Simulation summary

crystal  space group  method  result
SrLaNi3As3O  P4/nmm, tetragonal  DFT-r2SCAN  spin polarization of the current (negative for minority spin) 0.0 %; smallest principal value of the plasma frequency tensor 0.30 eV; highest Drude plasma frequency along any direction 4.72 eV; ρλ 15.4 10⁻¹⁶ Ω m²; best-axis ρλ product 10.3 10⁻¹⁶ Ω m²; root-mean-square Fermi speed ⟨v_F²⟩^(1/2) 4.48 10⁵ m/s
TaIr  Pmma  DFT-r2SCAN  spin polarization of the current (negative for minority spin) 0.0 %; smallest principal value of the plasma frequency tensor 4.26 eV; highest Drude plasma frequency along any direction 6.33 eV; ρλ 9.2 10⁻¹⁶ Ω m²; best-axis ρλ product 6.5 10⁻¹⁶ Ω m²; product of bulk resistivity and mean free path along the least favourable axis 13.0 10⁻¹⁶ Ω m²
Sc5Zr3In4N4  P3m1  DFT-PBEsol  spin polarization of the current (negative for minority spin) 0.0 %; plasma frequency anisotropy ω$_p$,mid/ω$_p$,min 7.7
LaIr$_3$Si$_2$  P6/mmm  DFT-r2SCAN  spin polarization of the current (negative for minority spin) 0.0 %
La2CBr  P-3m1  DFT-r2SCAN  spin polarization of the current (negative for minority spin) 8 %; smallest principal value of the plasma frequency tensor 1.57 eV; highest Drude plasma frequency along any direction 2.63 eV; ρλ 38.6 10⁻¹⁶ Ω m²; best-axis ρλ product 32.0 10⁻¹⁶ Ω m²; product of bulk resistivity and mean free path along the least favourable axis 66.1 10⁻¹⁶ Ω m²
CsPd5BiS2  I4mm  r²SCAN+rVV10  spin polarization of the current (negative for minority spin) 0.0 %; root-mean-square Fermi speed ⟨v_F²⟩^(1/2) 2.92 10⁵ m/s; smallest principal value of the plasma frequency tensor 0.67 eV; ρλ 19.4 10⁻¹⁶ Ω m²; best-axis ρλ product 13.3 10⁻¹⁶ Ω m²; product of bulk resistivity and mean free path along the least favourable axis 278.1 10⁻¹⁶ Ω m²
La$_2$H$_5$  P4/nmm  r²SCAN+rVV10  spin polarization of the current (negative for minority spin) 0.0 %; root-mean-square Fermi speed ⟨v_F²⟩^(1/2) 3.75 10⁵ m/s; smallest principal value of the plasma frequency tensor 1.71 eV; ρλ 29.5 10⁻¹⁶ Ω m²; best-axis ρλ product 23.8 10⁻¹⁶ Ω m²; product of bulk resistivity and mean free path along the least favourable axis 57.0 10⁻¹⁶ Ω m²
SnSiP  P$\bar{3}$m1  DFT-r2SCAN  spin polarization of the current (negative for minority spin) 0.0 %; smallest principal value of the plasma frequency tensor 1.23 eV; highest Drude plasma frequency along any direction 5.66 eV; ρλ 20.2 10⁻¹⁶ Ω m²; best-axis ρλ product 14.3 10⁻¹⁶ Ω m²; product of bulk resistivity and mean free path along the least favourable axis 116.6 10⁻¹⁶ Ω m²
AgBi$_6$S$_9$  C2/m  r²SCAN+rVV10  spin polarization of the current (negative for minority spin) 0.0 %; root-mean-square Fermi speed ⟨v_F²⟩^(1/2) 4.70 10⁵ m/s; smallest principal value of the plasma frequency tensor 0.59 eV; ρλ 47.1 10⁻¹⁶ Ω m²; best-axis ρλ product 28.2 10⁻¹⁶ Ω m²; product of bulk resistivity and mean free path along the least favourable axis 405.0 10⁻¹⁶ Ω m²
PdGaO$_2$  R$\bar{3}$m  r²SCAN+rVV10  spin polarization of the current (negative for minority spin) 0.0 %; root-mean-square Fermi speed ⟨v_F²⟩^(1/2) 7.54 10⁵ m/s; smallest principal value of the plasma frequency tensor 1.08 eV; ρλ 24.5 10⁻¹⁶ Ω m²; best-axis ρλ product 16.7 10⁻¹⁶ Ω m²; product of bulk resistivity and mean free path along the least favourable axis 319.3 10⁻¹⁶ Ω m²
NdRu2Ir2B4  I41cd  r²SCAN+rVV10  spin polarization of the current (negative for minority spin) 0.0 %; root-mean-square Fermi speed ⟨v_F²⟩^(1/2) 2.43 10⁵ m/s; smallest principal value of the plasma frequency tensor 1.68 eV; ρλ 23.4 10⁻¹⁶ Ω m²; best-axis ρλ product 18.3 10⁻¹⁶ Ω m²; product of bulk resistivity and mean free path along the least favourable axis 52.7 10⁻¹⁶ Ω m²
NaCu$_4$S$_3$  Cmcm  DFT-PBE  spin polarization of the current (negative for minority spin) 0.0 %; plasma frequency ratio (largest/intermediate) 2.9
Rh$_3$Sn$_4$  I4$_1$/a  DFT-r2SCAN  spin polarization of the current (negative for minority spin) 0.0 %; smallest principal value of the plasma frequency tensor 2.55 eV; highest Drude plasma frequency along any direction 3.01 eV; ρλ 22.5 10⁻¹⁶ Ω m²; best-axis ρλ product 21.1 10⁻¹⁶ Ω m²; product of bulk resistivity and mean free path along the least favourable axis 25.9 10⁻¹⁶ Ω m²
BaIr  P6$_3$/mmc  DFT-PBEsol  spin polarization of the current (negative for minority spin) 0.0 %; ħω_p,max − ħω_p,min 6.29 eV
Cu$_2$Zr$_2$Te$_5$  P$\bar{3}$m1  DFT-r2SCAN  spin polarization of the current (negative for minority spin) 0.0 %; smallest principal value of the plasma frequency tensor 0.31 eV; highest Drude plasma frequency along any direction 1.83 eV; ρλ 78.5 10⁻¹⁶ Ω m²; best-axis ρλ product 53.6 10⁻¹⁶ Ω m²; root-mean-square Fermi speed ⟨v_F²⟩^(1/2) 3.36 10⁵ m/s
LiCa$_2$NiN$_2$  Pmmm  r²SCAN+rVV10  spin polarization of the current (negative for minority spin) 0.0 %; root-mean-square Fermi speed ⟨v_F²⟩^(1/2) 5.57 10⁵ m/s; smallest principal value of the plasma frequency tensor 0.44 eV; ρλ 24.6 10⁻¹⁶ Ω m²; best-axis ρλ product 8.4 10⁻¹⁶ Ω m²; maximum plasma frequency 5.69 eV
TaNbSe  P4/nmm  r²SCAN+D4  spin polarization of the current (negative for minority spin) 0.0 %; root-mean-square Fermi speed ⟨v_F²⟩^(1/2) 3.42 10⁵ m/s; smallest principal value of the plasma frequency tensor 2.20 eV; highest Drude plasma frequency along any direction 3.42 eV; ρλ 20.4 10⁻¹⁶ Ω m²; best-axis ρλ product 17.1 10⁻¹⁶ Ω m²
La$_6$Ge$_2$I$_5$Br$_2$  C2/m  r²SCAN+rVV10  spin polarization of the current (negative for minority spin) 0.0 %; root-mean-square Fermi speed ⟨v_F²⟩^(1/2) 3.60 10⁵ m/s; smallest principal value of the plasma frequency tensor 0.71 eV; ρλ 59.5 10⁻¹⁶ Ω m²; best-axis ρλ product 24.0 10⁻¹⁶ Ω m²; product of bulk resistivity and mean free path along the least favourable axis 313.2 10⁻¹⁶ Ω m²
thorium monotelluride (ThTe)  P$\bar{6}$m2  DFT-r2SCAN  spin polarization of the current (negative for minority spin) 0.0 %
vanadium trialuminide (VAl$_3$)  I4/mmm  DFT-r2SCAN  spin polarization of the current (negative for minority spin) 0.0 %; smallest principal value of the plasma frequency tensor 1.42 eV; highest Drude plasma frequency along any direction 2.58 eV; ρλ 31.4 10⁻¹⁶ Ω m²; best-axis ρλ product 24.2 10⁻¹⁶ Ω m²; product of bulk resistivity and mean free path along the least favourable axis 79.2 10⁻¹⁶ Ω m²
Th$_2$Pd  I4/mcm  DFT-r2SCAN  spin polarization of the current (negative for minority spin) 0.0 %
Rb2AuTl  Fm-3m  DFT-PBEsol  spin polarization of the current (negative for minority spin) 0.0 %
LuB$_2$C  Pbam  r²SCAN+rVV10  spin polarization of the current (negative for minority spin) 0.0 %; root-mean-square Fermi speed ⟨v_F²⟩^(1/2) 5.99 10⁵ m/s; smallest principal value of the plasma frequency tensor 3.42 eV; ρλ 18.4 10⁻¹⁶ Ω m²; best-axis ρλ product 13.0 10⁻¹⁶ Ω m²; product of bulk resistivity and mean free path along the least favourable axis 28.8 10⁻¹⁶ Ω m²
khatyrkite (copper dialuminide)  -  r²SCAN+rVV10  spin polarization of the current (negative for minority spin) 0.0 %; root-mean-square Fermi speed ⟨v_F²⟩^(1/2) 11.30 10⁵ m/s; smallest principal value of the plasma frequency tensor 8.36 eV; ρλ 7.9 10⁻¹⁶ Ω m²; best-axis ρλ product 7.0 10⁻¹⁶ Ω m²; product of bulk resistivity and mean free path along the least favourable axis 8.5 10⁻¹⁶ Ω m²